DFT results

According to r²SCAN+rVV10, ordered Hf$_{0.25}$Ti$_{0.75}$ (space group No. 194) has a work of adhesion to Zn(0001) by r2SCAN+rVV10 of 3.11 J/m², an energy of the interface with Zn(0001) by r2SCAN+rVV10 of -0.19 J/m² and a wetting ratio with Zn(0001) by r2SCAN+rVV10 of 2.61.